First-principles data

Compound, System, Theory, Remark, Result
amorphous form of InGaZnO4, "O atom (bonded to 3 In and 1 Zn at 2.08 to 2.13 Å), defect-free quenched configuration #6", LAK on r2SCAN geometries, such values missed their lab check; a learned potential made the glass, nuclear quadrupole coupling constant C_Q of ¹⁷O 1.75 MHz
amorphous In-Ga-Zn oxide (In:Ga:Zn = 5:1:3), "O atom (bonded to 1 In and 3 Zn at 2.01 to 2.14 Å), defect-free, quenched sample 2", HSE06 on r2SCAN geometries, such values missed their lab check; a learned potential made the glass, nuclear quadrupole coupling constant C_Q of ¹⁷O 2.71 MHz
amorphous ternary oxide containing gallium and zinc in a mole ratio of 5 to 1, "O atom (bonded to 2 Ga and 2 Zn; 3.25 Å from the defect) at interstitial H (charge +1; as a hydroxyl; nearest metals Ga at 2.5 Å, Zn at 2.6 Å, Ga at 2.8 Å, Ga at 3.4 Å and Zn at 3.5 Å)", HSE06 on r2SCAN geometries, such values missed their lab check; a learned potential made the glass; includes a lasting rearrangement of the glass, nuclear quadrupole coupling constant C_Q of ¹⁷O 2.41 MHz
amorphous ternary oxide containing indium and zinc in a mole ratio of 1 to 5, "O atom (bonded to 1 In and 3 Zn; 3.42 Å from the defect) at an O vacancy (charge +2; the missing O was bonded to 3 In; nearest metals In at 2.1 Å, In at 2.3 Å, In at 2.9 Å, Zn at 2.9 Å and Zn at 3.1 Å)", LAK on r2SCAN geometries, such values missed their lab check; a learned potential made the glass; includes a lasting rearrangement of the glass, nuclear quadrupole coupling constant C_Q of ¹⁷O -2.88 MHz
a-InGaZnO (In:Ga:Zn = 2:1:1), "O atom (bonded to 2 In and 1 Ga; 3.20 Å from the defect) at an O vacancy (charge +2; the missing O was bonded to 2 In and 1 Ga; nearest metals In at 2.3 Å, Ga at 2.4 Å, In at 2.4 Å, In at 2.7 Å and Ga at 3.5 Å)", HSE06 on r2SCAN geometries, such values missed their lab check; a learned potential made the glass; includes a lasting rearrangement of the glass, nuclear quadrupole coupling constant C_Q of ¹⁷O 6.34 MHz
amorphous ternary oxide containing indium and gallium in a mole ratio of 1 to 1, "O atom (bonded to 3 In; 3.57 Å from the defect) at an O vacancy holding one H (charge -1; as H on metal; the missing O was bonded to 3 In; nearest metals In at 1.7 Å, In at 1.9 Å, In at 2.4 Å, Ga at 3.4 Å and In at 3.4 Å)", HSE06 on r2SCAN geometries, "such values missed their lab check; a learned potential made the glass; metals trap two of the electrons, and in HSE06 such forms are almost never as stable as charge +1", nuclear quadrupole coupling constant C_Q of ¹⁷O 4.77 MHz
amorphous ternary oxide containing indium and zinc in a mole ratio of 2 to 1, "O atom (bonded to 3 In; 3.87 Å from the defect) at an O vacancy holding two H (charge 0; as two H on metals; the missing O was bonded to 4 In; nearest metals In at 2.1 Å, In at 2.2 Å, In at 2.7 Å, In at 3.0 Å and In at 3.5 Å)", LAK on r2SCAN geometries, such values missed their lab check; a learned potential made the glass; the structure isn't a minimum in HSE06, nuclear quadrupole coupling constant C_Q of ¹⁷O 2.34 MHz
a-InGaZnO (In:Ga:Zn = 1:3:2), "O atom (neighbours Zn at 1.90 Å (which has 3 O), Zn at 1.98 Å (4 O), Zn at 1.98 Å (4 O), Zn at 2.07 Å (4 O); 2.48 Å from the defect) at an O vacancy holding one H (charge +1; as H on metal; the missing O was bonded to 1 In, 1 Ga and 2 Zn; nearest metals Ga at 1.7 Å, Zn at 2.1 Å, Zn at 2.3 Å, In at 2.8 Å and Ga at 3.5 Å)", HSE06 on r2SCAN geometries, such values missed their lab check; a learned potential made the glass, nuclear quadrupole coupling constant C_Q of ¹⁷O 3.20 MHz; quadrupolar asymmetry 0.34
amorphous ternary oxide containing indium and gallium in a mole ratio of 2 to 1, "O atom (bonded to 3 In and 1 Ga; 3.97 Å from the defect) at interstitial H (charge -1; as a hydroxyl; nearest metals In at 2.4 Å, In at 2.5 Å, In at 2.6 Å, Ga at 2.8 Å and In at 3.1 Å)", HSE06 on r2SCAN geometries, "such values missed their lab check; a learned potential made the glass; the structure isn't a minimum in HSE06; it may ionize in a larger cell; metals trap two of the electrons, and in HSE06 such forms are almost never as stable as charge +1", nuclear quadrupole coupling constant C_Q of ¹⁷O -2.21 MHz
amorphous ternary oxide containing indium and zinc in a mole ratio of 1 to 1, "O atom (bonded to 3 In and 1 Zn; 2.91 Å from the defect) at interstitial H (charge +1; as a hydroxyl; nearest metals In at 2.6 Å, In at 2.6 Å, In at 2.7 Å, In at 2.8 Å and In at 2.8 Å)", LAK on r2SCAN geometries, "such values missed their lab check; a learned potential made the glass; includes a lasting rearrangement of the glass; the sign means little, as η is near 1", nuclear quadrupole coupling constant C_Q of ¹⁷O 2.85 MHz
amorphous In-Ga-Zn oxide (In:Ga:Zn = 3:1:2), "O atom (bonded to 3 In and 1 Zn; 3.20 Å from the defect) at an O vacancy (charge +2; the missing O was bonded to 1 In and 2 Zn; nearest metals Zn at 2.2 Å, In at 2.6 Å, Zn at 2.9 Å, Zn at 3.2 Å and In at 3.2 Å)", HSE06 on r2SCAN geometries, such values missed their lab check; a learned potential made the glass, nuclear quadrupole coupling constant C_Q of ¹⁷O 3.07 MHz
amorphous In-Ga-Zn oxide (In:Ga:Zn = 1:2:1), "O atom (bonded to 2 Ga and 2 Zn; to 2 Ga and 1 Zn without the defect; 2.99 Å from the defect) at an O vacancy (charge 0; the missing O was bonded to 3 Ga; nearest metals Ga at 1.6 Å, Ga at 1.8 Å, Ga at 2.4 Å, Zn at 2.7 Å and Ga at 3.5 Å)", HSE06 on r2SCAN geometries, such values missed their lab check; a learned potential made the glass, nuclear quadrupole coupling constant C_Q of ¹⁷O -4.18 MHz
amorphous form of Ga2O3, "O atom (bonded to 3 Ga at 1.83 to 1.92 Å), defect-free quenched configuration #3", r2SCAN with semicore states, such values missed their lab check; a learned potential made the glass, nuclear quadrupole coupling constant C_Q of ¹⁷O 5.36 MHz
a-InGaZnO (In:Ga:Zn = 1:1:2), "O atom (bonded to 1 In, 1 Ga and 1 Zn; 2.79 Å from the defect) at an O vacancy holding one H (charge +1; as H on metal; the missing O was bonded to 1 In and 2 Zn; nearest metals Zn at 1.8 Å, In at 2.0 Å, Zn at 2.8 Å, Zn at 2.9 Å and Zn at 3.0 Å)", HSE06 on r2SCAN geometries, such values missed their lab check; a learned potential made the glass, nuclear quadrupole coupling constant C_Q of ¹⁷O 6.42 MHz
a-InGaZnO (In:Ga:Zn = 1:3:6), "O atom (bonded to 1 Ga and 2 Zn; 1.92 Å from the defect) at an O vacancy (charge +2; the missing O was bonded to 1 Ga and 3 Zn; nearest metals Zn at 2.1 Å, Zn at 2.4 Å, Ga at 2.5 Å, Ga at 2.9 Å and Zn at 3.2 Å)", LAK on r2SCAN geometries, such values missed their lab check; a learned potential made the glass; the structure isn't a minimum in HSE06; includes a lasting rearrangement of the glass, nuclear quadrupole coupling constant C_Q of ¹⁷O 4.73 MHz
a-InGaZnO (In:Ga:Zn = 5:1:6), "O atom (bonded to 2 In, 1 Ga and 1 Zn at 1.93 to 2.35 Å), defect-free quenched configuration #1", r2SCAN with semicore states, such values missed their lab check; a learned potential made the glass, nuclear quadrupole coupling constant C_Q of ¹⁷O 3.37 MHz
a-InGaZnO (In:Ga:Zn = 4:2:3), "O atom (bonded to 1 In, 1 Ga and 2 Zn at 1.85 to 2.24 Å), defect-free quenched configuration #5", HSE06 on r2SCAN geometries, such values missed their lab check; a learned potential made the glass, nuclear quadrupole coupling constant C_Q of ¹⁷O -2.52 MHz
amorphous form of In2O3, "O atom (bonded to 4 In at 2.18 to 2.26 Å), defect-free quenched configuration #1", LAK on r2SCAN geometries, "such values missed their lab check; a learned potential made the glass; the sign means little, as η is near 1", nuclear quadrupole coupling constant C_Q of ¹⁷O -1.65 MHz
amorphous ternary oxide containing indium and gallium in a mole ratio of 3 to 1, "O atom (bonded to 2 In and 1 Ga; 2.60 Å from the defect) at interstitial H (charge -1; as a hydroxyl; nearest metals In at 2.6 Å, In at 2.6 Å, In at 2.6 Å, In at 2.8 Å and In at 3.1 Å)", DFT-r2SCAN, "such values missed their lab check; a learned potential made the glass; it may ionize in a larger cell; metals trap two of the electrons, and in HSE06 such forms are almost never as stable as charge +1; includes a lasting rearrangement of the glass", nuclear quadrupole coupling constant C_Q of ¹⁷O 5.81 MHz; quadrupolar asymmetry 0.22